Calculated properties

At the r2SCAN on r2SCAN+rVV10 geometries level, a C atom (bonded to 3 H and C; one of 2 alike) of intact adsorbed acetone on bare, unpassivated NiSi(010) (space group No. 62, Pnma setting, b shortest) (adsorption density 0.89 nm⁻²) (remark: the thin slab distorts; the surface is metastable, as it has a lower form) shows a Bader atomic charge q(C) in the electronic ground state of 0.04 e, a Bader charge of C with the core hole (hole charge included) of -1.11 e, a ΔN_Bader of the adsorbate (core-hole state minus ground state, overestimates charge transfer) of 0.38 and a full span of initial-state C 1s XPS shifts within the set of like atoms (highest − lowest) of 0.06 eV.
At the B2GP-PLYP-D3(BJ)//ωB97X-D3(BJ) level, the gas-phase dissociative electron attachment e⁻ + Ti(NH2)2(NMe2)2 → Ti(NH2)2(NMe2) + NMe2⁻ (remark: not checked against measurements) shows a minimum energy thermochemically required for the reaction at 0 K of 2.98 eV.
According to r2SCAN-D4//PBE0-D3(BJ), the gas-phase reaction BMe2(StBu) → BMe2(SH) + Me2C=CH2 (remark: not checked against measurements) has a one-step enthalpic barrier at 298 K of 204.1 kJ/mol.
At the vdW-DF2 level, atomic F adsorbed on bare Pd(111) (coverage 0.95 per nm²) shows a minimum F-Pd distance between adsorbate F and surface Pd of 2.30 angstrom.
At the LC-ωPBE-D3(BJ)/SMD//B3LYP-D4 level, the H3PO4-induced splitting of the Si–N bond in a water-solvated silicon nitride cluster (Si(NH2)2F-NHSiH3) (4 added explicit waters, c(etchant) = 1 mol/L, along the associative path) (remark: this method missed its lab check) shows a G(reactant complex) − G(separated reactants) at 25 °C of 2.2 kJ/mol, a free energy of the Si–O bond-forming transition state TS1 relative to the isolated reactants at 25 °C of 5.6 kJ/mol, a Gibbs energy change from the separated reactants to the first intermediate (adduct) at 25 °C of -38.7 kJ/mol, a Gibbs free energy of TS2 (2 H transfers) relative to the separated reactants at 25 °C of -19.5 kJ/mol, a free energy of intermediate 2 (an adduct) with respect to the isolated reactants at 25 °C of -66.0 kJ/mol and a G(TS3, Si-O forming) − G(separated reactants) at 25 °C of -40.5 kJ/mol.
According to r2SCAN+rVV10, tricarbonyl(trimethylenemethane)ruthenium adsorbed on a full inhibitor layer of aniline (bound by aniline + OH* → C6H6N* + H2O; 4.5 per nm²), less one molecule per cell, on a-Al2O3 with a surface OH coverage of 7.2 per nm² (1.11 nm² of surface per supercell) (remark: not checked against measurements; one patch of a glass that a learned potential made; the slab has a lower form) has an adsorption energy for molecular (undissociated) adsorption, negative if favorable of -0.52 eV.
At the DD-r2SCAN level, a H interstitial defect in polar orthorhombic HfO2 (#29) (ground-state configuration along the migration path) (remark: a rival form or path lies close; not checked against measurements) shows a relaxation volume in charge state +1 with the Fermi level at the valence band maximum of 1.5 Å3 and a charge-state +1 relaxation volume, Fermi level pinned to the conduction band edge of 3.3 Å3.
At the r2SCAN+rVV10 level, (Mg, Ta) co-doped monoclinic ZrO2 (P21/c) with 3.12% Mg and 6.25% Ta on the cation sites (fully relaxed Zr29Ta2MgO64 supercell, one special quasi-random structure) (remark: not checked against measurements) shows a shortest pseudocubic lattice parameter of 5.111 angstrom, an intermediate pseudocubic lattice parameter of 5.215 angstrom and a longest pseudocubic lattice parameter of 5.279 angstrom.
At the DFT (PBEsol) level, the antipolar Pbca phase of Hf0.5Zr0.5O2 with Y substituted on 6.25% of the cation sites and 1.56% of the O sites vacant for charge compensation (coherent with the (001) plane of the polar phase at -3% biaxial strain, in its own most stable orientation, one SQS supercell (Hf15Zr15Y2O63)) (remark: not checked against measurements) shows a total energy relative to the ferroelectric orthorhombic (Pca2_1) film of -79.8 meV per formula unit.
According to B2GP-PLYP-D3(BJ)//ωB97X-D3(BJ), gaseous GaH2(NHMe) (name: dihydrido(methylamido)gallium) (remark: not checked against measurements) has an adiabatic ionization energy of 8.39 eV.
According to scalar-relativistic MP2, the He + Fe system (two neutral atoms in free space) (lowest-energy state found, with respect to the isolated atoms) (remark: not checked against measurements) has an interatomic potential energy U(r) at r = 1.2 Å of 4.052 eV, an interatomic potential energy U(r) at r = 1.3 Å of 2.775 eV, an interatomic potential energy U(r) at r = 1.4 Å of 1.954 eV, an interatomic potential energy U(r) at r = 1.5 Å of 1.484 eV, an interatomic potential energy U(r) at r = 1.6 Å of 1.217 eV and an interatomic potential energy U(r) at r = 1.8 Å of 0.966 eV.
At the r2SCAN meta-GGA level, an O atom (bonded to 2 In and 2 Zn; 2.62 Å from the defect) at an O vacancy holding two H (charge +2; as one H on metal and a hydroxyl; the missing O was bonded to 2 In and 1 Ga; nearest metals Ga at 1.7 Å, In at 2.1 Å, Zn at 3.2 Å, In at 3.3 Å and Zn at 3.4 Å) in amorphous In-Ga-Zn oxide (In:Ga:Zn = 5:1:6) (remark: such values missed their lab check; a learned potential made the glass; the sign means little, as η is near 1) shows a ¹⁷O quadrupolar coupling constant C_Q of 2.15 MHz and an electric field gradient asymmetry parameter of 0.98.
According to LC-ωPBE-D3(BJ)/SMD//B3LYP-D4, the solution-phase reaction HF + Ge(SiH3)4 → GeF(SiH3)3 + SiH4 (solvent: water) (undissociated species, c = 1 mol/L, pure H2O as implicit solvent only) (remark: checked against only a few measurements; the continuum hydrates HF too weakly) has a free-energy change ΔG from reactants to products at 25 °C of -2.5 kJ/mol.
According to DFT (PBEsol), t-Hf0.5Zr0.5O2:Sc (P42/nmc) with 6.25% Sc on the cation sublattice and 1.56% charge-compensating V_O on the O sublattice (coherent with the (111) plane of the polar phase at -1% biaxial strain, in its own most stable orientation, one SQS supercell (Hf15Zr15Sc2O63)) (remark: the same calculation in r2SCAN+rVV10 missed its lab check) has a total energy relative to the ferroelectric orthorhombic (Pca2_1) film of 27.5 meV per formula unit.
At the rev-vdW-DF2 level, cyclo[CH2CH2CH2CH2CH2] adsorbed on Mo/N-terminated β-Mo2N(001) shows a longest carbon-carbon bond length in the adsorbate of 1.55 angstrom.
At the scalar-relativistic Hartree-Fock level, an isolated pair of neutral He and Sc atoms (lowest electronic state found, relative to the separate atoms) (remark: not checked against measurements) shows an interatomic potential energy U(r) at r = 0.05 Å of 8564.8 eV, an interatomic potential energy U(r) at r = 0.07 Å of 5460.6 eV, an interatomic potential energy U(r) at r = 0.1 Å of 3254.4 eV, an interatomic potential energy U(r) at r = 0.125 Å of 2304.8 eV, an interatomic potential energy U(r) at r = 0.15 Å of 1720.9 eV and an interatomic potential energy U(r) at r = 0.2 Å of 1060.7 eV.